Computed values

r2SCAN+rVV10 gives NdSe3Tl3 [P2_1/m] a theoretical density of 7.14 g/cm3 and a decomposition energy (negative if stable) of 12 meV atom⁻¹.
DFT (PBEsol) predicts that uranium trisilicide [Pm-3m] has a theoretical density of 8.46 g/cm3, a decomposition energy (negative if stable) of -195 meV atom⁻¹ and an electronic DOS g(E_F) of 0.77 per eV per atom. When it is measured, the density is 8.15 g/cm³ (L12 type, X-ray).
r2SCAN+rVV10 predicts that GaInO6Te [P-31c] (no spin) has a theoretical density of 6.98 g/cm3 and an atomization energy per atom of 4.36 eV/atom.
r2SCAN meta-GGA predicts that phenakite-type AsLiO4Zn has a theoretical density of 3.92 g/cm3, a decomposition energy (negative if stable) of -28 meV atom⁻¹ and an atomization energy per atom of 4.20 eV/atom.
r2SCAN meta-GGA predicts that La2Y3Si3C [P63/mcm] has a theoretical density of 4.90 g/cm3, an atomization energy per atom of 5.28 eV/atom and an electronic DOS g(E_F) of 0.675 per eV per atom.
r2SCAN+D4 gives Rh2Te6Ti [P-31m] a theoretical density of 7.22 g/cm3, a decomposition energy (negative if stable) of 93 meV atom⁻¹ and an electronic DOS g(E_F) of 0.50 per eV per atom.
r2SCAN+U gives MgNi4O5 [P6_3/mmc] a theoretical density of 6.12 g/cm3 and a decomposition energy (negative if stable) of 26 meV atom⁻¹.
r2SCAN meta-GGA gives GaAl [P4/nmm] a theoretical density of 4.81 g/cm3, a decomposition energy (negative if stable) of 88 meV atom⁻¹, an atomization energy per atom of 3.13 eV/atom and an electronic DOS g(E_F) of 0.35 per eV per atom.